- alpha-gallium oxide, C at the O position, spin-1/2 defect with q = -1, phonon-electron scattering omitted, mean over crystal directions: HSE06 (partly with r²SCAN force constants) + T-matrix and Boltzmann transport (remark: the same calculation in r2SCAN missed its lab check on dopants that give free carriers; the defect's scattering is probably a little low; leaves out scattering by the defect's spin or reorientation; the change in the bonds probably reaches beyond the atoms calculated) defect density required to reduce the lattice thermal conductivity by 10% at 300 K 2.2e+20 per cm³